[harmonic transition-state theory on rev-vdW-DF2] reaction Hacac* → acac* + H* on Al/Cu-terminated θ-CuAl2(101), Hacac: acetylacetone (enol), acac: acetylacetonate (remark: this method missed its lab check on barriers): log10 of the forward rate constant in s⁻¹ at 200 °C = 11.6, log10 of the forward rate constant in s⁻¹ at 300 °C = 12.0, log10 of the forward rate constant in s⁻¹ at 400 °C = 12.3, log₁₀(k_−1/s⁻¹), reverse step, per site with θ = 1 for each reacting adsorbate, T = 300 °C = 1.9, log10 of the reaction probability per gas-surface collision at 300 °C = 0.0
[harmonic transition-state theory on r2SCAN+rVV10//rev-vdW-DF2] surface reaction SiH2Cl2_ad → SiHCl2_ad + H_ad on Si-terminated NbSi2(10-12) in the presence of 5.2 coadsorbed I per nm², A = 1.53 nm² (remark: the same calculation in rev-vdW-DF2 missed its lab check on clean surfaces' barriers; the surface itself rearranges; the layer rearranges into a higher form than its reference, and a lower one may exist; the barrier may be far too high, as the top wasn't joined to the reactant; no saddle, as the path falls straight to the products): log10 of the forward rate constant in s⁻¹ at 200 °C = 7.3, log10 of the forward rate constant in s⁻¹ at 300 °C = 8.0, log10 of the forward rate constant in s⁻¹ at 400 °C = 8.5